DFT results

- Cd4SnSe5 (cadmium tin selenide) (I4/mmm, no. 139), (100) surface plane, 6.0-Å-thick slab: HSE (remark: doubtful) D(E) averaged from about 0.2 eV below to about 0.2 eV above E_F 0.217 states/eV per atom
- Pd3AuCu intermetallic (C2/c, no. 15), (001) surface plane, 8.9-Å-thick slab: BLYP D(E) averaged from about 0.2 eV below to about 0.2 eV above E_F 1.155 states/eV per atom
- HfPt3Pd4 intermetallic (Immm, no. 71), (010) surface plane, 8.0-Å-thick slab: r2SCAN+SOC D(E) averaged from about 0.2 eV below to about 0.2 eV above E_F 0.855 states/eV per atom
- TiNiAl2 (P3m1), (11-20) surface, 8.4 Å film: HSE D(E) averaged from about 0.2 eV below to about 0.2 eV above E_F 0.498 states/eV per atom
- VNi2Al3 intermetallic (P4/mmm, no. 123), (110) surface plane, 5.9-Å-thick slab: r²SCAN (remark: doubtful) D(E) averaged from about 0.2 eV below to about 0.2 eV above E_F 0.382 states/eV per atom, electron spin polarization in an energy window around E_F 10.40 %, maximum spin magnetic moment on a single atom 2.155 Bohr magnetons
- Y4Ag intermetallic (I4/mmm, no. 139), (101) surface plane, 10.4-Å-thick slab: WC D(E) averaged from about 0.2 eV below to about 0.2 eV above E_F 1.563 states/eV per atom
- BaLaTe2 (barium lanthanum telluride) (R-3m, no. 166), (11-20) surface plane, 4.6-Å-thick slab: r²SCAN D(E) averaged from about 0.2 eV below to about 0.2 eV above E_F 0.931 states/eV per atom
- Nb3VN4 (niobium vanadium nitride) (P3m1, no. 156), (11-20) surface plane, 7.8-Å-thick slab: LDA D(E) averaged from about 0.2 eV below to about 0.2 eV above E_F 0.444 states/eV per atom
- CaY2O2 (I4/mmm), (100) surface, 7.8 Å film: GGA-PBEsol (remark: doubtful) D(E) averaged from about 0.2 eV below to about 0.2 eV above E_F 0.716 states/eV per atom
- Hf2Mo2C3 (C2/m), (001) surface, 5.2 Å film: r²SCAN D(E) averaged from about 0.2 eV below to about 0.2 eV above E_F 0.591 states/eV per atom
- FeCu2Al4 intermetallic (R-3m, no. 166), (11-20) surface plane, 10.2-Å-thick slab: GGA-PBEsol D(E) averaged from about 0.2 eV below to about 0.2 eV above E_F 0.411 states/eV per atom, electron spin polarization in an energy window around E_F -9.28 %, maximum spin magnetic moment on a single atom 1.128 Bohr magnetons
- Hf2NiSi2 (hafnium nickel silicide) (P4/mbm, no. 127), (100) surface plane, 12.3-Å-thick slab: HISS D(E) averaged from about 0.2 eV below to about 0.2 eV above E_F 0.269 states/eV per atom